Computed values

| Compound | Symmetry | Case | Method | Conduction band minimum below the vacuum level [eV] |
|---|---|---|---|---|
| BaMgMnF7 | P21/c | (12-1) surface, terminated by 4 F over F, from the bulk band edges | HSE06 | 4.78 |
| lanthanum silver oxysulfide | P4/nmm | (101) surface, terminated by S over AgO, from the bulk band edges | r²SCAN | 3.63 |